First-principles data

formula & space group & system & theory & remark & result \\
\hline
single F-for-O substitution in an amorphous InGaZnO4 model obtained by cooling at 3 K ps⁻¹ & - & site bonds in the undoped host: Ga–O 1.82 Å, Zn–O 1.91 Å, In–O 2.07 Å, EF = E_VBM + Eg, atomic references ½F2 and ½O2 & DD-PBE0 & a learned potential made the glass; not checked against measurements; one site in one model; the ion has left its site, so it's more like an interstitial near a neutral vacancy; includes a lasting rearrangement of the glass & E_f (q = -1) 0.38 eV \\
amorphous In-Ga-Zn-O (In:Ga:Zn = 2:2:1) & - & Zn atom (bonded to 4 O; 3.65 Å from the defect) at interstitial H (charge -1; as H on metal; nearest metals Zn at 1.6 Å, In at 2.1 Å, Ga at 2.7 Å, In at 2.8 Å and In at 3.3 Å) & r2SCAN & not checked against measurements; a learned potential made the glass; usually not the lowest form at this charge; includes a lasting rearrangement of the glass; without the cell's charged background, about 0.2 eV higher per unit of positive charge; with the core hole its sign may differ & initial-state Zn 1s binding energy relative to the average for zinc in the defect-free film -0.10 eV; Zn 1s BE shift (initial state only, same atom, defective minus pristine) 0.19 eV \\
rock salt GaN with Mg on 16.7% of the cation sites and Nb on 8.33% of the cation sites & - & stress-free, one quasi-random Ga36Mg8Nb4N48 cell & r²SCAN+rVV10 & this method missed its lab check & relative energy (wurtzite phase = 0) 548.8 meV per formula unit \\
isolated system of one neutral vanadium atom and one neutral lutetium atom & - & lowest potential curve found, separated-atom asymptote set to zero & scalar-relativistic MP2 & not checked against measurements; far from CCSD(T), as second order isn't enough & E_int at R = 1.2 Å 41.70 eV; E_int at R = 1.3 Å 24.46 eV; E_int at R = 1.4 Å 13.53 eV; E_int at R = 1.5 Å 6.954 eV; E_int at R = 1.6 Å 3.150 eV \\
a free-standing (001) film of 13 cation layers cut from rutile (P42/mnm) GeO2 & - & bare & r²SCAN+rVV10 & not checked against measurements & cation interlayer distance d_1,2, counted from the surface and averaged over the two sides of the slab 1.059 angstrom; cation interlayer distance d_2,3, counted from the surface and averaged over the two sides of the slab 1.684 angstrom; cation interlayer distance d_3,4, counted from the surface and averaged over the two sides of the slab 1.322 angstrom; cation interlayer distance d_4,5, counted from the surface and averaged over the two sides of the slab 1.504 angstrom; cation interlayer distance d_5,6, counted from the surface and averaged over the two sides of the slab 1.408 angstrom; cation interlayer distance d_6,7, counted from the surface and averaged over the two sides of the slab 1.449 angstrom \\
adsorbate-free Rh(111) & - & surface Rh atom (bonded to 9 Rh, and to O of the adsorbate; 0.1 Å above the adsorbate-free surface's top heavy atom) beside intact adsorbed HCOOH, θ = 1.01 nm⁻² & r²SCAN+rVV10 & at best metastable, as a reacted form is lower & minimum Rh–Rh bond length 2.70 angstrom; longest Rh-Rh bond distance 2.72 angstrom; Rh–O(ads) bond length 2.13 angstrom \\
adsorbed CH3C(C)CC(CH2)CH2 on Ru(10-15) & - & - & rev-vdW-DF2 & - & nearest-neighbour C_ads–Ru_surf distance 2.06 angstrom; r_max(C–C), adsorbate-internal bonds 1.51 angstrom \\
Mg-doped tetragonal (P42/nmc) Hf0.5Zr0.5O2 with Mg on 3.12% of cation sites and compensating vacancies on 1.56% of O sites & - & on a (001) polar-phase template at -3% epitaxial strain, in its own energetically favored orientation, one Zr16Hf15MgO63 quasirandom configuration & r2SCAN & the same calculation in r2SCAN+rVV10 missed its lab check & energy relative to the polar o-phase (Pca2_1) film 8.6 meV per formula unit \\
clean molybdenum (110) surface & - & reaction Mo(cht)(CO)3 → Mo(cht)(CO)2* + CO* (Mo(cht)(CO)3 = tricarbonyl(cycloheptatriene)molybdenum) at a full inhibitor layer of 3-hexyne (bound by hexyne → C6H9* + ½ H2; 3.3 per nm²), less one molecule per cell,, in-plane cell area 1.54 nm² & optB88-vdW//r²SCAN+rVV10 & not checked against measurements; a spectator ligand has slipped on or left its metal; from a constrained structure, not a true saddle & ΔE‡ relative to the separated reactants -1.82 eV; ΔE‡ shift of the TS level by the inhibitor (inhibited − uninhibited, best site on each) 2.83 eV \\
N at the fcc Ir Σ9 (114)[1-10] symmetric tilt GB & - & solute coverage of one atom per 1.25 nm² & r2SCAN & this method missed its lab check & impurity segregation energy at the preferred site with respect to an interstitial position in bulk Ir (negative = exothermic) -1.55 eV \\
decomposition of chemisorbed or physisorbed CH3CCH3 to surface-bound CH3CCH2 and H on N/Ti-terminated TiN(100) & - & - & RPBE//rev-vdW-DF2 & not checked against measurements & reaction energy for separately adsorbed reactants and products -0.01 eV \\
otherwise H-covered 4H-SiC(0001) & - & reaction CH3Cl(g) → CH3* + Cl* (dissociative adsorption) at two neighbouring top atoms (bare Si and bare Si), 0.98 nm² cell & rev-vdW-DF2//r²SCAN+rVV10 & r2SCAN+rVV10 missed its lab check on barriers; a spin crossing wasn't calculated; its electronic state is in doubt & ΔETS with reactants at infinite separation as reference -0.31 eV \\
interfacial O at coincident Mo(110)/TiN(001) & - & 1 solute per 0.84 nm², 12:10 surface unit cell match, twist angle 26.2°, TiN strain -1.9% and -4.1% & RPBE & the same calculation in r2SCAN missed its lab check; an idealized interface, with no sites tried inside the TiN; the fracture surfaces are metastable & Rice-Wang change in work of separation per solute atom, solute on the TiN fracture surface (negative if embrittling) -0.83 eV \\
tetragonal CuYSb2 & No. 129 & r²SCAN geometry & PBEsol & - & average Fermi velocity 9.55 ×10⁵ m/s \\
a Si dangling bond (backed by three Si) near the interface of HfO2 on Si(001) & - & 0.7 Å into the Si from interface 2, the lower (001) face of Si against HfO2, total charge 0, reaction: Si• + H2 → Si-H + H & LC-ωPBE & one path at one site in one model; the bonds that change differ from those named; the released atom ends up bonded, not free; the same calculation in HSE06 missed its lab check & formation energy of the initial state from the neutral dangling bond and gas-phase H2 0.05 eV; relative energy of the transition state (zero: separated neutral dangling bond and H2 gas molecule) 0.87 eV; energy change from the isolated neutral dangling bond and gaseous H2 to the final state 0.03 eV; asymptotic reaction energy (separated reactants to separated products) 0.94 eV \\
cubic nickel monoaluminide & No. 221 & substitutional germanium on the aluminum site, rich conditions defined by equilibrium with the elemental solids or by vacancy formation energies falling to zero, other intermetallic or compound phases disregarded & RPBE on r²SCAN geometries & not checked against measurements & solution energy of Ge under Ni-rich conditions, relative to bulk Ge -0.21 eV; solution energy of Ge under Al-rich conditions, relative to bulk Ge 0.84 eV \\
gas-phase dissociative electron attachment e⁻ + GeMe3(CF3) → GeMe3⁻ + CF3 & - & - & B2GP-PLYP-D3(BJ)//ωB97X-D3(BJ) & not checked against measurements & thermochemical onset at 0 K 2.36 eV \\
IrCl2Br + Br⁺ + 2e⁻ channel in the electron ionization of gas-phase IrCl2Br2 & - & - & PBE0-D3(BJ)//ωB97X-D3(BJ) & not checked against measurements; a ground state's spin is unsure & thermochemical onset at 0 K 13.56 eV \\
clean Cu2O(111) surface & - & ordered monolayer of the phosphonic acid C6H6F9O3P (R-PO(OH)2 → RPO3H* + H*, R = 1H,1H,2H,2H-perfluorohexyl, H* on a surface anion), 2.15 molecules per square nanometre, with 2 in the computational cell & BEEF-vdW on rev-vdW-DF2 geometries & not checked against measurements; a non-stoichiometric surface may be more stable; a proton has passed between the heads, so the equation gives their average form; includes a rearrangement of the surface & per-molecule reaction energy ΔEr (from the uncoated surface and gaseous reactant, ΔEr < 0 favorable) -2.36 eV \\
Si2Cl6 on β-Si3N4(0001) with 6.0 F and 6.0 NH per nm² & - & non-dissociative adsorption, θ = 0.67 nm⁻² & r²SCAN+rVV10 & not checked against measurements & electronic adsorption energy ΔE_ads, exothermic negative -0.59 eV \\
the gas-phase reaction BH3(NCMe) → BH3 + MeCN & - & NCMe: acetonitrile & a collision-limit estimate on CCSD(T)//PBE0-D3(BJ) & not checked against measurements & log10 of an upper bound on the high-pressure rate constant in s⁻¹ at 200 °C 8.7; log10 of an upper bound on the high-pressure rate constant in s⁻¹ at 300 °C 10.2; log10 of an upper bound on the high-pressure rate constant in s⁻¹ at 400 °C 11.2 \\
gaseous WO2I & - & name: iododioxotungsten & B2GP-PLYP-D3(BJ)//ωB97X-D3(BJ) & not checked against measurements & vertical ionization potential 9.27 eV; adiabatic ionization energy (AIE) 8.84 eV; adiabatic electron affinity (AEA) 2.40 eV \\
hydroxylated monoclinic HfO2(-111), with 2.3 terminal OH and 2.3 bridging OH per nm² & - & C atom (in C3H8HfN; bonded to 3 H and N) of the adsorbed product of the step O-H* + (O)2Hf(NEtMe)2* → (O)3Hf(NEtMe)* + HNEtMe (earlier: Hf(NEtMe)4 binds at O-H and loses NEtMe as HNEtMe, then the grafted group loses NEtMe as HNEtMe to another O-H), coverage 0.76 per nm² & PBEsol ΔSCF on r²SCAN+rVV10 geometries & not checked against measurements; the product may have lower forms & change in C 1s binding energy from its value for C bonded to 3 H and one N in tetrakis(ethylmethylamido)hafnium(IV) vapour 0.00 eV \\
adsorbate-free Cu(111) & - & C atom (in CH3; bonded to 3 H, and to 3 Cu of the surface) of reacted ZnMe2 (split into CH3Zn (on Cu) and CH3 (on Cu)), θ = 1.14 nm⁻² & RPBE ΔSCF on r²SCAN+rVV10 geometries & not checked against measurements; other products may be lower & core-level C 1s binding-energy shift (relative to C bonded to 3 H and Zn in gaseous ZnMe2, after adding the adsorbate-free surface's work function) -1.23 eV \\
reaction cyclo[CH(SiH2)CHCHCHCH]* → cyclo[CH(SiH)CHCHCHCH]* + H* on Si-terminated C49-TiSi2(021) (axes a < c < b) & - & - & r²SCAN+rVV10//rev-vdW-DF2 & the same calculation in rev-vdW-DF2 missed its lab check; the saddle has no imaginary mode on a rigid slab; the surface itself rearranges; the barrier may be too low, as DFT didn't follow the whole path & energy barrier for the surface reaction from the adsorbed initial state 0.45 eV \\
wurtzite ZnO alloyed with Mg at 41.7% of the cation sites & - & 0 GPa, Zn28Mg20O48 quasirandom supercell, single configuration & HSE06 & the same calculation in r2SCAN+rVV10 missed its lab check & εxx^∞ (x ⊥ c) 3.25; high-frequency relative permittivity ε∞ along c 3.30 \\
one Li atom on free-standing pristine monolayer 1T-SnS2 & - & - & HSE06+rVV10 on r²SCAN+rVV10 geometries & the same calculation in r2SCAN+rVV10 missed its lab check & depth of the deepest binding site below the free-atom energy (positive if bound) 2.64 eV; transition-state energy relative to the isolated atom, for passage through the sheet 0.28 eV \\
hydroxylated hexagonal La2O3(0001) at a coverage of 10.0 OH per nm² & - & reaction O-H* + AlMe2Cl → O-AlMeCl* + CH4 (first ligand exchange), in-plane supercell area 1.20 nm² & rev-vdW-DF2//r²SCAN+rVV10 & not checked against measurements & reactant adsorption energy (negative if bound) -2.51 eV; reaction energy ΔE, separated reactants → separated products -3.45 eV; reaction energy excluding product desorption (separated reactants to adsorbed products) -3.61 eV; energy needed to release the adsorbed product into the gas phase 0.16 eV \\
clean (001) surface of C54-phase TiSi2 compared with an amorphous SiO2 surface bearing 4.1 OH/nm² & - & initial uptake of tricarbonyl(trimethylenemethane)ruthenium after the inhibitor butanethiol (100 Pa; a full layer wherever it stays), partial pressure of the precursor: 10 Pa & transition-state theory on rev-vdW-DF2//r²SCAN+rVV10 (no better than guessing on published processes) & this method missed its lab check on sticking probabilities; first steps on ideal surfaces, not a film's selectivity; one patch of a glass that a learned potential made; the reference surface relaxed to a lower form; the slab has a lower form; this approach missed its lab check on selectivity; uptake on TiSi2(001) is rough & log10 of the uptake rate on TiSi2(001) over that on SiO2 at 150 °C -40.5 \\
interstitial H in a stack of amorphous Al2O3 between Pt(111) electrodes & - & 1.1 Å from the electrode's outer plane at interface 1, 9.9×10¹³ per cm² & LAK & one site in one model; run without spin; not checked against measurements & formation energy at the metal gate Fermi level, chemical potential from H2 molecules -0.27 eV \\
a Si dangling bond (backed by three Si) near the interface of HfO2/SiO2 on Si(001) & - & 0.4 Å into the Si from interface 1, the upper (001) face of Si against SiO2, total charge +1, reaction: Si-H + H in a bond of the channel → bare Si + H2 & HISS + transition-state theory with a kT/h prefactor & one path at one site in one model; the same calculation in HSE06 missed its lab check & base-10 logarithm of the zero-point-corrected forward rate in s⁻¹ at 125 °C 1.0; base-10 logarithm of the zero-point-corrected forward rate in s⁻¹ at 400 °C 6.1; log10(k_rev/s⁻¹) with zero-point energy correction at 125 °C 6.5; log10(k_rev/s⁻¹) with zero-point energy correction at 400 °C 9.3 \\
2H-MoS2 & P63/mmc & Au on Mo's site & G0W0@r²SCAN + r²SCAN+rVV10 relaxation energies & spin-orbit coupling matters here, and is left out; less sure for a partly filled d or f shell; not converged with the cell's size; not checked against measurements & (+/0) level relative to the valence band maximum 0.00 eV \\